Calculated properties

According to DFT (PBEsol), an atomically thin sheet of TiCrCl6 has a magnetic moment of 0.50 μ_B/atom. At the PET-OMat-S (machine-learned potential) level, a substitutional Ti impurity at the Cr site (7-fold site) in Cr5Te8 (C2/m) (1 of 10 replaced) shows a substitutional energy of -1.31 eV. According to DFT (r2SCAN), PtPdSi (I-4m2) has a formation energy of -0.72 eV atom⁻¹. According to DFT (PBEsol), a substitutional C impurity at the N site in a sheet of titanium nitride iodide (TiNI) (1 of 8 replaced) has a unit-cell edge length a of 3.431 angstrom, a cell parameter along the b axis of 3.976 angstrom, a thickness between the outermost atoms of 5.832 angstrom, a mean dopant–neighbour distance over the 4 closest atoms of 2.013 angstrom and a ΔA_atom/A_atom of -0.743 %. At the PET-OMat-S (machine-learned potential) level, P substituting for Sb in Al4SbAs3 (P-43m) (1 in 4) shows a substitutional energy of -1.16 eV. According to revPBE+D3(BJ), Ba3SrSi4N8 (Cm) (remark: doubtful: it includes the strain energy of another functional's geometry) has an E_mix (ref. BaSiN2 and SrSiN2, both Cmce) of 8.698 meV per atom. At the rev-vdW-DF2 level, an atomically thin sheet of In2SbCl (P-6m2) (number of layers: 3) shows a cleavage energy of -0.38 J/m^2. According to DFT (PBEsol), a (11-20)-oriented GeSi3 surface (P3m1) (H-terminated 3.9 Å slab) has an ionisation energy of 5.57 eV. At the DFT (PBEsol) level, Na6AsPS8 (P-4) shows an orientationally averaged effective hole mass (harmonic average) of 0.974 mₑ and a frequency of the highest optical mode at Γ in the computed cell of 530.0 cm^-1. According to optB88-vdW, hcp cobalt has a magnetic moment of 1.55 μ_B/atom. When it is measured, the saturation moment per atom is 1.7 μB (bulk). At the DFT (PBE) level, a neutral Pt vacancy (site 1 of 2) in Pt4CuAl10 (I4/mmm) (30-atom cell) shows a density of states within about 0.4 eV of the Fermi energy of 0.380 states/eV per atom. According to hybrid DFT (HSE06), a (001)-oriented alpha-strontium surface (12.0 Å thick film) (remark: doubtful: the k-mesh, or the interpolation on it, may be too coarse) has an electron work function of 2.56 eV. Experimentally, Sr (Fm-3m) has a work function of 2.74 eV (approximate, photoelectric threshold). At the PBE0@PBE level, CdZn2O3 (Cm) shows a calculated VBM–CBM gap of 2.45 eV. According to DFT (r2SCAN), a neutral vacant Al site (site 3 of 7) in Al7AsSb6 (R3m) (42-atom simulation cell) (remark: doubtful: the moment doesn't fit the electron count, so bands are partly filled on this k-mesh) has a calculated HOMO-LUMO gap of 0.000 eV and a calculated maximum gap around the Fermi energy of 0.220 eV. According to DFT (PBEsol), YAl3P4 (Cm) has an average electron effective mass of 0.56 mₑ. According to LAK, Cu3AgIn4S8 (C2) (remark: doubtful: it includes the strain energy of another functional's geometry) has an E_mix (ref. AgInS2 and CuInS2, both Ama2) of 3.407 meV per atom.